Relaxed structures from a DFT study of interstitial Li at the perfect screw dislocation in Ge (Fd-3m)

They can include metastable forms and reference structures, such as a clean host or a free molecule. Learned potentials proposed many of the starting structures, and made any amorphous part.

The defect in the dipole's cell (Ge576Li, charge +1), relaxed in r2SCAN:
577
Lattice="21.2816 -19.7002 2.0054 20.7081 19.7002 -2.014 0 0 16.0607" pbc="T T T"
Ge 30.173 10.253 -1.004
Ge 27.838 9.482 -0.774
Ge 13.867 6.902 -0.659
Ge 13.873 9.361 -0.724
Ge 25.522 6.197 -0.561
Ge 16.19 10.204 -0.583
Ge 23.176 10.286 -0.567
Ge 25.488 13.59 -0.607
Ge 18.554 6.139 -0.488
Ge 20.868 6.983 -0.478
Ge 20.858 9.443 -0.522
Ge 16.191 12.664 -0.549
Ge 23.168 12.748 -0.515
Ge 18.505 13.506 -0.472
Ge 18.586 3.682 -0.342
Ge 18.482 15.965 -0.336
Ge 20.786 16.822 -0.313
Ge 20.72 19.277 -0.056
Ge 14.19 -0.473 0.049
Ge 16.447 0.381 -0.032
Ge 40.817 0.407 0.003
Ge 5.839 0.471 0.085
Ge 30.053 0.571 0.245
Ge 25.744 -3.666 0.412
Ge 14.115 -2.937 0.374
Ge 5.715 2.92 0.374
Ge 36.083 3.634 0.396
Ge 33.766 2.777 0.521
Ge 28.064 -2.82 0.555
Ge 8.048 3.669 0.63
Ge 11.826 -6.294 0.747
Ge 11.836 -3.875 0.668
Ge 8.046 6.149 0.733
Ge 30.451 -6.978 0.869
Ge 31.35 6.975 0.877
Ge 10.359 9.417 1.011
Ge 31.359 9.436 0.951
Ge 9.473 -6.986 1.084
Ge 10.36 6.95 1.092
Ge 32.769 -6.196 1.23
Ge 28.997 6.284 1.215
Ge 12.696 10.189 1.237
Ge 32.782 -3.716 1.338
Ge 28.982 3.863 1.294
Ge 26.677 10.29 1.286
Ge 26.675 12.758 1.347
Ge 7.065 -2.775 1.439
Ge 12.753 2.799 1.405
Ge 15.051 6.107 1.399
Ge 17.364 9.401 1.442
Ge 24.35 9.473 1.423
Ge 15.016 13.481 1.445
Ge 22.041 6.169 1.538
Ge 17.371 6.942 1.493
Ge 24.356 7.013 1.457
Ge 19.68 10.243 1.485
Ge 19.671 12.701 1.53
Ge 21.984 13.546 1.519
Ge 4.751 -3.642 1.563
Ge 35.116 -2.943 1.588
Li 32.132 -0.861 1.613
Ge 26.704 2.923 1.589
Ge 15.071 3.645 1.551
Ge 10.754 -0.567 1.674
Ge 19.76 2.858 1.702
Ge 22.066 3.709 1.678
Ge 21.952 16.003 1.663
Ge 35.013 -0.484 1.87
Ge 26.626 0.459 1.913
Ge 17.54 -0.452 2.037
Ge 24.369 -0.399 1.995
Ge 2.294 0.439 1.988
Ge 12.971 0.37 1.964
Ge 19.84 0.405 1.983
Ge 37.327 0.392 1.985
Ge 6.974 -0.34 2.115
Ge 20.042 -16.838 2.273
Ge 22.348 -15.983 2.297
Ge 22.232 -3.7 2.304
Ge 17.594 -2.909 2.279
Ge 24.537 -2.845 2.349
Ge 22.321 -13.525 2.433
Ge 19.953 -7 2.44
Ge 15.286 -3.754 2.383
Ge 37.259 2.837 2.357
Ge 4.545 3.74 2.388
Ge 17.66 -12.762 2.476
Ge 24.636 -12.686 2.511
Ge 17.648 -10.3 2.528
Ge 24.631 -10.226 2.545
Ge 19.966 -9.459 2.484
Ge 15.3 -6.211 2.523
Ge 22.267 -6.157 2.45
Ge 15.338 -13.598 2.568
Ge 26.948 -6.927 2.622
Ge 10.625 -2.892 2.614
Ge 12.985 -9.495 2.735
Ge 26.949 -9.384 2.686
Ge 12.988 -7.044 2.741
Ge 29.295 -3.666 2.695
Ge 32.549 3.647 2.662
Ge 29.288 -6.139 2.817
Ge 9.201 3.007 2.764
Ge 32.546 6.117 2.803
Ge 9.103 0.597 3.048
Ge 30.071 0.603 2.976
Ge 30.175 10.267 3.017
Ge 33.984 -7.057 3.24
Ge 8.299 -6.13 3.163
Ge 30.198 3.017 3.214
Ge 11.549 6.113 3.171
Ge 8.315 -3.655 3.283
Ge 11.553 3.642 3.316
Ge 27.843 7.021 3.287
Ge 13.865 9.397 3.299
Ge 27.845 9.482 3.273
Ge 31.601 -2.924 3.397
Ge 13.873 6.931 3.364
Ge 16.19 10.213 3.433
Ge 23.172 10.278 3.446
Ge 25.484 13.578 3.395
Ge 18.547 6.131 3.525
Ge 25.522 6.203 3.462
Ge 20.862 6.977 3.533
Ge 20.855 9.436 3.489
Ge 16.184 12.672 3.467
Ge 23.166 12.737 3.497
Ge 18.498 13.515 3.545
Ge 36.29 -3.76 3.594
Ge 3.547 -2.837 3.631
Ge 16.263 2.819 3.618
Ge 25.538 3.745 3.592
Ge 38.596 -2.913 3.694
Ge 23.234 2.894 3.708
Ge 18.575 3.671 3.669
Ge 18.475 15.975 3.685
Ge 20.78 16.827 3.707
Ge 38.54 -0.456 3.941
Ge 27.945 -0.359 3.869
Ge 3.38 -0.394 3.985
Ge 21.002 -0.421 4.022
Ge 16.308 0.372 3.989
Ge 23.284 0.44 3.991
Ge 33.956 0.371 4.018
Ge 40.841 0.405 3.988
Ge 20.697 19.28 3.987
Ge 13.989 -0.489 4.099
Ge 5.638 0.459 4.066
Ge 23.523 -16.808 4.276
Ge 18.868 -16.024 4.318
Ge 18.761 -3.731 4.304
Ge 21.067 -2.876 4.28
Ge 18.788 -6.189 4.441
Ge 25.733 -3.647 4.424
Ge 14.112 -2.937 4.388
Ge 31.726 -0.569 4.379
Ge 5.713 2.922 4.391
Ge 36.067 3.647 4.432
Ge 18.834 -13.564 4.462
Ge 25.807 -13.503 4.521
Ge 21.151 -12.72 4.452
Ge 21.139 -10.259 4.495
Ge 23.459 -9.418 4.537
Ge 16.474 -7.028 4.518
Ge 23.448 -6.957 4.485
Ge 28.051 -2.789 4.546
Ge 14.167 -12.784 4.625
Ge 16.479 -9.488 4.552
Ge 25.768 -6.113 4.583
Ge 11.779 -3.687 4.644
Ge 33.746 2.804 4.575
Ge 28.129 -12.689 4.696
Ge 14.164 -10.328 4.693
Ge 28.127 -10.232 4.71
Ge 11.781 -6.166 4.748
Ge 7.992 3.858 4.686
Ge 8.001 6.278 4.764
Ge 30.463 -6.991 4.895
Ge 31.356 6.953 4.883
Ge 30.457 -9.452 4.966
Ge 10.364 9.425 5.028
Ge 31.356 9.42 4.96
Ge 9.466 -6.966 5.11
Ge 10.356 6.965 5.1
Ge 32.818 -6.304 5.231
Ge 29.042 6.154 5.243
Ge 32.849 -3.883 5.331
Ge 12.693 10.207 5.282
Ge 26.659 10.315 5.299
Ge 7.075 -2.817 5.42
Ge 29.039 3.673 5.351
Ge 15.05 6.091 5.411
Ge 24.344 9.472 5.44
Ge 26.658 12.771 5.367
Ge 12.764 2.76 5.452
Ge 17.37 6.936 5.508
Ge 24.347 7.013 5.474
Ge 17.364 9.399 5.455
Ge 19.683 10.241 5.498
Ge 19.675 12.702 5.54
Ge 15.018 13.48 5.472
Ge 21.991 13.549 5.53
Ge 4.757 -3.662 5.563
Ge 35.123 -2.941 5.605
Ge 26.707 2.921 5.604
Ge 15.08 3.624 5.57
Ge 22.033 6.173 5.552
Ge 9.072 0.55 5.689
Ge 19.752 2.859 5.713
Ge 22.057 3.715 5.689
Ge 21.963 16.01 5.674
Ge 35.191 -0.481 5.924
Ge 26.823 0.473 5.899
Ge 17.534 -0.456 6.002
Ge 6.857 -0.389 5.979
Ge 24.506 -0.391 6.005
Ge 19.817 0.404 5.971
Ge 37.447 0.38 6.007
Ge 12.854 0.325 6.128
Ge 2.29 0.437 6.055
Ge 20.049 -16.842 6.284
Ge 22.355 -15.993 6.307
Ge 22.242 -3.69 6.324
Ge 17.585 -2.91 6.284
Ge 22.327 -13.534 6.447
Ge 15.281 -3.76 6.402
Ge 24.554 -2.837 6.376
Ge 37.281 2.824 6.361
Ge 4.542 3.74 6.401
Ge 17.659 -12.754 6.496
Ge 24.642 -12.692 6.526
Ge 17.65 -10.294 6.546
Ge 19.968 -9.453 6.503
Ge 19.957 -6.994 6.459
Ge 15.3 -6.217 6.53
Ge 22.273 -6.149 6.468
Ge 15.339 -13.591 6.597
Ge 24.631 -10.234 6.559
Ge 26.945 -6.955 6.63
Ge 9.202 2.873 6.631
Ge 12.979 -9.495 6.719
Ge 26.957 -9.421 6.694
Ge 12.978 -7.035 6.705
Ge 29.263 -3.67 6.683
Ge 32.507 3.642 6.712
Ge 29.27 -6.141 6.825
Ge 10.627 -3.021 6.778
Ge 32.524 6.118 6.83
Ge 31.731 -0.631 7.019
Ge 30.172 10.253 7.026
Ge 10.725 -0.612 7.063
Ge 8.278 -6.126 7.189
Ge 31.615 -3.044 7.244
Ge 11.529 6.108 7.178
Ge 33.979 -7.036 7.303
Ge 8.276 -3.656 7.332
Ge 11.512 3.634 7.299
Ge 27.833 7.031 7.25
Ge 13.873 9.361 7.307
Ge 27.838 9.482 7.256
Ge 30.198 2.881 7.378
Ge 13.867 6.903 7.372
Ge 16.19 10.204 7.448
Ge 25.488 13.59 7.424
Ge 18.554 6.139 7.542
Ge 25.522 6.196 7.469
Ge 20.858 9.443 7.508
Ge 23.176 10.286 7.464
Ge 16.191 12.664 7.482
Ge 23.168 12.748 7.516
Ge 36.287 -3.764 7.608
Ge 3.568 -2.841 7.637
Ge 16.281 2.827 7.645
Ge 25.533 3.738 7.61
Ge 20.868 6.983 7.553
Ge 18.505 13.507 7.559
Ge 38.589 -2.91 7.722
Ge 23.226 2.893 7.714
Ge 18.587 3.682 7.689
Ge 18.482 15.965 7.695
Ge 20.786 16.823 7.718
Ge 33.866 0.332 7.881
Ge 38.537 -0.457 8.002
Ge 3.521 -0.393 8.007
Ge 20.977 -0.421 8.01
Ge 27.844 -0.391 8.029
Ge 16.447 0.381 7.998
Ge 23.277 0.437 7.957
Ge 40.818 0.407 8.032
Ge 20.72 19.278 7.974
Ge 14.19 -0.474 8.08
Ge 5.839 0.471 8.115
Ge 23.517 -16.806 8.302
Ge 18.877 -16.019 8.328
Ge 18.753 -3.726 8.315
Ge 21.059 -2.875 8.291
Ge 30.053 0.561 8.325
Ge 25.745 -3.666 8.443
Ge 14.115 -2.937 8.404
Ge 5.715 2.92 8.404
Ge 36.078 3.629 8.43
Ge 18.841 -13.562 8.473
Ge 25.809 -13.502 8.546
Ge 21.155 -12.719 8.462
Ge 21.142 -10.261 8.508
Ge 16.464 -7.028 8.535
Ge 23.448 -6.962 8.5
Ge 18.78 -6.185 8.455
Ge 14.149 -12.772 8.645
Ge 16.473 -9.488 8.569
Ge 23.459 -9.421 8.551
Ge 25.768 -6.128 8.595
Ge 28.063 -2.818 8.589
Ge 33.763 2.765 8.554
Ge 14.146 -10.304 8.706
Ge 11.836 -3.875 8.698
Ge 8.048 3.669 8.66
Ge 28.123 -12.667 8.763
Ge 28.124 -10.214 8.756
Ge 11.826 -6.295 8.777
Ge 8.046 6.148 8.763
Ge 30.461 -6.977 8.903
Ge 31.35 6.974 8.908
Ge 30.461 -9.444 8.983
Ge 10.36 9.417 9.042
Ge 31.359 9.435 8.982
Ge 9.473 -6.986 9.114
Ge 10.36 6.95 9.122
Ge 28.996 6.283 9.244
Ge 32.777 -6.183 9.262
Ge 28.984 3.863 9.324
Ge 12.696 10.188 9.269
Ge 26.677 10.29 9.316
Ge 32.786 -3.707 9.368
Ge 12.753 2.799 9.435
Ge 15.051 6.108 9.429
Ge 26.675 12.758 9.377
Ge 7.064 -2.775 9.469
Ge 17.371 6.942 9.523
Ge 24.356 7.013 9.487
Ge 17.364 9.401 9.472
Ge 24.35 9.472 9.453
Ge 19.68 10.243 9.515
Ge 15.015 13.478 9.477
Ge 21.984 13.546 9.549
Ge 4.75 -3.642 9.593
Ge 35.114 -2.942 9.619
Ge 26.707 2.922 9.619
Ge 15.071 3.646 9.581
Ge 22.042 6.169 9.568
Ge 19.671 12.701 9.56
Ge 10.754 -0.567 9.704
Ge 19.76 2.858 9.733
Ge 22.066 3.709 9.708
Ge 21.951 16.003 9.694
Ge 35.006 -0.493 9.903
Ge 26.627 0.458 9.943
Ge 24.37 -0.398 10.026
Ge 2.293 0.44 10.018
Ge 12.971 0.37 9.995
Ge 19.841 0.405 10.014
Ge 37.317 0.379 10.014
Ge 17.54 -0.452 10.067
Ge 6.974 -0.34 10.146
Ge 20.043 -16.838 10.304
Ge 22.348 -15.983 10.327
Ge 22.232 -3.699 10.334
Ge 17.594 -2.909 10.309
Ge 15.286 -3.754 10.414
Ge 24.537 -2.844 10.379
Ge 37.262 2.827 10.384
Ge 4.545 3.74 10.418
Ge 22.321 -13.525 10.464
Ge 17.658 -12.763 10.506
Ge 24.636 -12.685 10.541
Ge 19.966 -9.46 10.515
Ge 19.953 -7 10.47
Ge 22.267 -6.157 10.481
Ge 15.337 -13.603 10.599
Ge 17.648 -10.302 10.558
Ge 24.632 -10.225 10.575
Ge 15.3 -6.211 10.554
Ge 10.625 -2.892 10.645
Ge 26.949 -9.383 10.717
Ge 26.952 -6.925 10.652
Ge 29.305 -3.659 10.723
Ge 32.547 3.646 10.689
Ge 12.985 -9.495 10.766
Ge 12.988 -7.044 10.772
Ge 29.29 -6.132 10.845
Ge 9.201 3.007 10.794
Ge 32.546 6.115 10.833
Ge 30.082 0.605 10.955
Ge 30.175 10.268 11.047
Ge 9.103 0.597 11.078
Ge 8.299 -6.13 11.193
Ge 30.197 3.012 11.244
Ge 11.549 6.113 11.201
Ge 33.984 -7.058 11.268
Ge 8.315 -3.655 11.313
Ge 11.553 3.642 11.346
Ge 27.843 7.022 11.316
Ge 13.865 9.397 11.33
Ge 27.845 9.482 11.303
Ge 31.618 -2.911 11.387
Ge 13.872 6.931 11.395
Ge 25.484 13.577 11.426
Ge 25.522 6.203 11.492
Ge 20.855 9.435 11.52
Ge 16.191 10.212 11.464
Ge 23.173 10.277 11.477
Ge 16.184 12.67 11.496
Ge 23.166 12.737 11.527
Ge 36.291 -3.764 11.619
Ge 16.263 2.819 11.648
Ge 25.539 3.745 11.62
Ge 18.547 6.131 11.555
Ge 20.863 6.976 11.564
Ge 18.498 13.515 11.576
Ge 38.595 -2.913 11.725
Ge 3.546 -2.837 11.662
Ge 23.235 2.894 11.739
Ge 18.575 3.671 11.7
Ge 18.474 15.975 11.715
Ge 20.779 16.826 11.739
Ge 27.964 -0.344 11.895
Ge 38.542 -0.455 11.966
Ge 3.38 -0.393 12.015
Ge 16.309 0.372 12.02
Ge 23.285 0.44 12.022
Ge 33.982 0.384 12.028
Ge 40.841 0.404 12.02
Ge 20.697 19.28 12.019
Ge 13.989 -0.489 12.13
Ge 21.003 -0.421 12.053
Ge 5.638 0.459 12.097
Ge 23.523 -16.807 12.306
Ge 18.867 -16.024 12.347
Ge 18.762 -3.73 12.334
Ge 21.068 -2.876 12.31
Ge 31.771 -0.573 12.26
Ge 14.112 -2.937 12.418
Ge 5.713 2.922 12.421
Ge 18.835 -13.564 12.492
Ge 21.151 -12.719 12.482
Ge 21.14 -10.258 12.525
Ge 16.474 -7.028 12.548
Ge 23.45 -6.955 12.514
Ge 18.789 -6.188 12.471
Ge 25.739 -3.642 12.453
Ge 36.074 3.651 12.456
Ge 25.807 -13.503 12.551
Ge 16.48 -9.487 12.582
Ge 23.459 -9.417 12.567
Ge 25.77 -6.11 12.611
Ge 28.055 -2.778 12.568
Ge 33.755 2.81 12.597
Ge 14.167 -12.784 12.655
Ge 28.129 -12.689 12.726
Ge 14.165 -10.328 12.722
Ge 28.128 -10.231 12.74
Ge 11.779 -3.687 12.675
Ge 7.992 3.858 12.716
Ge 11.781 -6.166 12.779
Ge 8.001 6.278 12.794
Ge 30.464 -6.99 12.922
Ge 31.357 6.956 12.91
Ge 30.457 -9.451 12.996
Ge 31.357 9.422 12.99
Ge 9.466 -6.966 13.141
Ge 10.356 6.965 13.131
Ge 10.363 9.426 13.057
Ge 32.818 -6.301 13.259
Ge 32.835 -3.88 13.339
Ge 29.042 6.158 13.273
Ge 12.692 10.207 13.314
Ge 26.659 10.316 13.33
Ge 7.075 -2.817 13.45
Ge 29.039 3.679 13.373
Ge 15.051 6.091 13.442
Ge 26.658 12.771 13.397
Ge 12.764 2.76 13.483
Ge 17.37 6.936 13.539
Ge 24.347 7.013 13.504
Ge 17.364 9.398 13.486
Ge 24.344 9.472 13.47
Ge 19.683 10.241 13.528
Ge 15.018 13.479 13.502
Ge 4.757 -3.662 13.594
Ge 35.115 -2.952 13.628
Ge 26.709 2.924 13.635
Ge 15.08 3.623 13.601
Ge 22.033 6.173 13.582
Ge 19.676 12.702 13.571
Ge 21.992 13.549 13.56
Ge 9.072 0.55 13.719
Ge 19.752 2.86 13.743
Ge 22.058 3.715 13.719
Ge 21.963 16.009 13.704
Ge 35.198 -0.49 13.931
Ge 26.829 0.476 13.922
Ge 17.534 -0.455 14.032
Ge 6.856 -0.389 14.01
Ge 24.51 -0.389 14.035
Ge 19.817 0.404 14.001
Ge 37.449 0.381 14.036
Ge 2.289 0.437 14.087
Ge 12.854 0.325 14.159
Ge 20.05 -16.842 14.313
Ge 22.356 -15.993 14.337
Ge 17.586 -2.91 14.315
Ge 15.281 -3.759 14.432
Ge 22.244 -3.689 14.354
Ge 24.556 -2.836 14.404
Ge 37.282 2.825 14.388
Ge 4.542 3.74 14.431
Ge 22.328 -13.533 14.477
Ge 17.661 -12.752 14.525
Ge 19.969 -9.452 14.533
Ge 19.958 -6.993 14.489
Ge 22.275 -6.148 14.498
Ge 15.342 -13.589 14.625
Ge 24.643 -12.691 14.556
Ge 17.651 -10.292 14.576
Ge 24.632 -10.232 14.589
Ge 15.3 -6.217 14.56
Ge 12.979 -9.494 14.749
Ge 26.958 -9.418 14.724
Ge 12.978 -7.034 14.735
Ge 26.947 -6.951 14.658
Ge 29.266 -3.661 14.705
Ge 9.202 2.873 14.661
Ge 32.515 3.65 14.734
Ge 29.271 -6.133 14.849
Ge 10.627 -3.02 14.808
Ge 31.711 -0.591 14.901
Ge 32.527 6.124 14.858
Ge 10.725 -0.612 15.093
Ge 8.278 -6.125 15.219
Ge 11.529 6.107 15.208
Ge 33.979 -7.035 15.328
Ge 31.619 -3.015 15.255
Ge 11.512 3.634 15.329
Ge 27.834 7.032 15.281
Ge 8.276 -3.656 15.362
Ge 30.204 2.902 15.404
Ge 36.284 -3.764 15.632
Ge 25.533 3.74 15.639
Ge 3.568 -2.841 15.667
Ge 16.281 2.827 15.675
Ge 23.226 2.894 15.744
Ge 38.586 -2.912 15.752
Ge 33.872 0.353 15.871
Ge 38.535 -0.458 16.03
Ge 3.521 -0.393 16.037
Ge 20.978 -0.421 16.04
Ge 23.279 0.437 15.986
Ge 27.841 -0.393 16.06
Ge 23.516 -16.806 16.333
Ge 18.754 -3.725 16.345
Ge 21.06 -2.875 16.321
Ge 18.878 -16.018 16.357
Ge 18.842 -13.561 16.503
Ge 21.156 -12.719 16.492
Ge 21.143 -10.261 16.538
Ge 23.449 -6.961 16.53
Ge 18.78 -6.184 16.485
Ge 25.809 -13.502 16.576
Ge 16.474 -9.486 16.599
Ge 23.46 -9.42 16.581
Ge 16.465 -7.027 16.565
Ge 25.769 -6.127 16.624
Ge 14.152 -12.769 16.673
Ge 14.147 -10.301 16.736
Ge 28.123 -12.667 16.793
Ge 28.123 -10.214 16.786
Ge 30.461 -9.445 17.012
